First-principles data

Calculations on a Zn atom (bonded to 4 O; to 5 O without the defect; 2.02 Å from the defect) at an O vacancy (charge +2; the missing O was bonded to 4 Zn; nearest metals Zn at 1.9 Å, Zn at 2.0 Å, Zn at 2.3 Å, Zn at 2.4 Å and Ga at 2.9 Å) in amorphous Ga-Zn oxide (Ga:Zn = 1:5) with HSE06 on r2SCAN geometries (remark: such values missed their lab check; a learned potential made the glass) yield a ⁶⁷Zn NQCC (C_Q) of -23.0 MHz.
Calculations on a Zn atom (bonded to 4 O; 3.48 Å from the defect) at interstitial H (charge -1; as H on metal; nearest metals Zn at 1.6 Å, Zn at 1.7 Å, Zn at 2.7 Å, In at 2.9 Å and Zn at 3.2 Å) in amorphous In-Zn-O with In:Zn = 1:3 with HSE06 on r2SCAN geometries (remark: such values missed their lab check; a learned potential made the glass; usually not the lowest form at this charge; includes a lasting rearrangement of the glass) yield a ⁶⁷Zn NQCC (C_Q) of 22.5 MHz.
Calculations on a Zn atom (bonded to 3 O and 1 H; to 4 O without the defect; 1.71 Å from the defect) at an O vacancy holding one H (charge +1; as H on metal; the missing O was bonded to 4 Zn; nearest metals Zn at 1.7 Å, Zn at 1.9 Å, Zn at 2.1 Å, Zn at 2.4 Å and Zn at 3.4 Å) in amorphous Ga-Zn-O with Ga:Zn = 1:2 with HSE06 on r2SCAN geometries (remark: such values missed their lab check; a learned potential made the glass) yield a ⁶⁷Zn NQCC (C_Q) of 18.9 MHz.
With r2SCAN meta-GGA, we obtain for a Zn atom (bonded to 4 O; 3.82 Å from the defect) at an O vacancy with one H 2.2 Å away (charge -1; as H on metal; the missing O was bonded to 1 Ga and 3 Zn; the metals nearest to the vacant site are Zn at 1.5 Å, Zn at 1.9 Å, Zn at 2.1 Å, Ga at 2.3 Å and Ga at 3.4 Å) in amorphous Ga-Zn-O with Ga:Zn = 1:1 (remark: such values missed their lab check; a learned potential made the glass; the structure isn't a minimum in HSE06; metals trap two of the electrons) a ⁶⁷Zn NQCC (C_Q) of 30.8 MHz and an EFG asymmetry parameter η of 0.38.
With r2SCAN with semicore states, we obtain for a Zn atom (bonded to 4 O at 1.96 to 2.06 Å) (the lower in coupling of 2 such) in amorphous In-Zn oxide (In:Zn = 1:5) (defect-free, quenched sample 4) (remark: such values missed their lab check; a learned potential made the glass) a ⁶⁷Zn NQCC (C_Q) of 35.5 MHz.
Calculations on a Zn atom (bonded to 4 O and 1 H; to 4 O without the defect; 2.19 Å from the defect) at an O vacancy holding two H (charge 0; as two H on metals; the missing O was bonded to 1 In, 1 Ga and 2 Zn; nearest metals Ga at 1.8 Å, Zn at 2.1 Å, In at 2.4 Å, Zn at 2.6 Å and Ga at 3.3 Å) in amorphous 1:1:4 indium-gallium-zinc oxide with r2SCAN meta-GGA (remark: such values missed their lab check; a learned potential made the glass) yield a ⁶⁷Zn NQCC (C_Q) of -22.3 MHz and an EFG asymmetry parameter η of 0.88.
Calculations on a Zn atom (bonded to 4 O; 3.91 Å from the defect) at an O vacancy holding two H (charge +2; as one H on metal and a hydroxyl; the missing O was bonded to 1 In, 1 Ga and 2 Zn; nearest metals Zn at 1.9 Å, Zn at 2.0 Å, Ga at 2.2 Å, In at 2.4 Å and Ga at 3.5 Å) in amorphous 1:4:1 indium-gallium-zinc oxide with r2SCAN meta-GGA (remark: such values missed their lab check; a learned potential made the glass; the structure isn't a minimum in HSE06) yield a ⁶⁷Zn NQCC (C_Q) of -26.4 MHz and an EFG asymmetry parameter η of 0.42.
Calculations on a Zn atom (bonded to 4 O; 3.93 Å from the defect) at an O vacancy holding one H (charge +1; as H on metal; the missing O was bonded to 1 Ga and 2 Zn; nearest metals Zn at 1.8 Å, Ga at 1.8 Å, Ga at 2.8 Å, Zn at 2.9 Å and Zn at 3.4 Å) in amorphous 1:3:6 indium-gallium-zinc oxide with LAK on r2SCAN geometries (remark: such values missed their lab check; a learned potential made the glass) yield a ⁶⁷Zn NQCC (C_Q) of -24.6 MHz.
Calculations on a Zn atom (bonded to 4 O at 1.99 to 2.10 Å) in amorphous In-Zn oxide (In:Zn = 1:2) (defect-free, quenched sample 6) with r2SCAN with semicore states (remark: such values missed their lab check; a learned potential made the glass) yield a ⁶⁷Zn NQCC (C_Q) of 16.2 MHz.
Calculations on a Zn atom (bonded to 3 O; to 4 O without the defect; 2.49 Å from the defect) at interstitial H (charge -1; as a hydroxyl; nearest metals Zn at 2.5 Å, Ga at 2.5 Å, Ga at 2.6 Å, Zn at 2.9 Å and Ga at 3.1 Å) in amorphous 1:2:1 indium-gallium-zinc oxide with LAK on r2SCAN geometries (remark: such values missed their lab check; a learned potential made the glass; it may ionize in a larger cell; metals trap two of the electrons, and in HSE06 such forms are almost never as stable as charge +1; includes a lasting rearrangement of the glass) yield a ⁶⁷Zn NQCC (C_Q) of 24.2 MHz.
With r2SCAN meta-GGA, we obtain for a Zn atom (bonded to 3 O; 3.31 Å from the defect) at an O vacancy holding one H (charge +1; as H on metal; the missing O was bonded to 2 In, 1 Ga and 1 Zn; nearest metals In at 2.0 Å, Zn at 2.1 Å, In at 2.4 Å, Ga at 3.0 Å and Ga at 3.3 Å) in amorphous 1:3:2 indium-gallium-zinc oxide (remark: such values missed their lab check; a learned potential made the glass) a ⁶⁷Zn NQCC (C_Q) of 47.1 MHz and an EFG asymmetry parameter η of 0.80.
Calculations on a Zn atom (bonded to 4 O; 3.44 Å from the defect) at interstitial H (charge -1; as H on metal; nearest metals Ga at 1.7 Å, Zn at 1.8 Å, Ga at 2.2 Å, Zn at 3.0 Å and Ga at 3.1 Å) in amorphous Ga-Zn-O with Ga:Zn = 2:1 with r2SCAN meta-GGA (remark: such values missed their lab check; a learned potential made the glass; usually not the lowest form at this charge) yield a ⁶⁷Zn NQCC (C_Q) of 27.4 MHz and an EFG asymmetry parameter η of 0.54.
Calculations on a Zn atom (bonded to 4 O; to 5 O without the defect; 2.51 Å from the defect) at interstitial H (charge -1; as a hydroxyl; nearest metals Zn at 2.5 Å, In at 2.5 Å, Zn at 2.5 Å, In at 2.6 Å and Zn at 2.6 Å) in amorphous InGaZnO4 (cooled at 3 K/ps) with LAK on r2SCAN geometries (remark: such values missed their lab check; a learned potential made the glass; it may ionize in a larger cell; metals trap two of the electrons, and in HSE06 such forms are almost never as stable as charge +1; includes a lasting rearrangement of the glass) yield a ⁶⁷Zn NQCC (C_Q) of -30.4 MHz.
With r2SCAN with semicore states, we obtain for a Zn atom (bonded to 5 O at 1.98 to 2.12 Å) in amorphous In-Zn-O with In:Zn = 2:1 (quenched, defect-free, sample ID 5) (remark: such values missed their lab check; a learned potential made the glass) a ⁶⁷Zn NQCC (C_Q) of 8.4 MHz.
With r2SCAN meta-GGA, we obtain for a Zn atom (bonded to 4 O; to 5 O without the defect; 2.93 Å from the defect) at interstitial H (charge -1; as a hydroxyl; nearest metals Zn at 2.3 Å, Zn at 2.4 Å, Zn at 2.5 Å, In at 2.9 Å and Zn at 2.9 Å) in amorphous In-Ga-Zn oxide (In:Ga:Zn = 5:1:6) (remark: such values missed their lab check; a learned potential made the glass; it may ionize in a larger cell; metals trap two of the electrons, and in HSE06 such forms are almost never as stable as charge +1; includes a lasting rearrangement of the glass) a ⁶⁷Zn NQCC (C_Q) of 37.4 MHz and an EFG asymmetry parameter η of 0.46.
Calculations on a Zn atom (bonded to 5 O at 1.91 to 2.22 Å) in amorphous 3:2:1 indium-gallium-zinc oxide (quenched, defect-free, sample ID 7) with LAK on r2SCAN geometries (remark: such values missed their lab check; a learned potential made the glass) yield a ⁶⁷Zn NQCC (C_Q) of 21.9 MHz.
With LAK on r2SCAN geometries, we obtain for a Zn atom (bonded to 4 O; 3.89 Å from the defect) at an O vacancy (charge +2; the missing O was bonded to 2 Ga and 2 Zn; nearest metals Ga at 2.1 Å, Zn at 2.2 Å, Zn at 2.4 Å, Ga at 2.4 Å and Zn at 3.2 Å) in amorphous 2:1:3 indium-gallium-zinc oxide (remark: such values missed their lab check; a learned potential made the glass) a ⁶⁷Zn NQCC (C_Q) of 21.0 MHz.
Calculations on a Zn atom (bonded to 4 O and 1 H; to 5 O without the defect; 2.10 Å from the defect) at an O vacancy holding one H (charge -1; as H on metal; the missing O was bonded to 1 In and 3 Zn; nearest metals Zn at 2.2 Å, Zn at 2.2 Å, Zn at 2.2 Å, In at 2.3 Å and Zn at 2.7 Å) in amorphous In-Zn-O with In:Zn = 1:1 with LAK on r2SCAN geometries (remark: such values missed their lab check; a learned potential made the glass; it may ionize in a larger cell; metals trap two of the electrons, and in HSE06 such forms are almost never as stable as charge +1; the sign means little, as η is near 1) yield a ⁶⁷Zn NQCC (C_Q) of -28.4 MHz.
With HSE06 on r2SCAN geometries, we obtain for a Zn atom (bonded to 4 O; to 5 O without the defect; 2.61 Å from the defect) at interstitial H (charge -1; as a hydroxyl; nearest metals Zn at 2.5 Å, Zn at 2.6 Å, Zn at 2.6 Å, Zn at 2.6 Å and In at 2.7 Å) in amorphous In-Ga-Zn oxide (In:Ga:Zn = 1:1:2) (remark: such values missed their lab check; a learned potential made the glass; it may ionize in a larger cell; metals trap two of the electrons, and in HSE06 such forms are almost never as stable as charge +1; includes a lasting rearrangement of the glass; the sign means little, as η is near 1) a ⁶⁷Zn NQCC (C_Q) of 22.9 MHz.
Calculations on a Zn atom (bonded to 4 O at 1.93 to 2.05 Å) in amorphous Ga-Zn-O with Ga:Zn = 5:1 (quenched, defect-free, sample ID 4) with LAK on r2SCAN geometries (remark: such values missed their lab check; a learned potential made the glass) yield a ⁶⁷Zn NQCC (C_Q) of -9.7 MHz.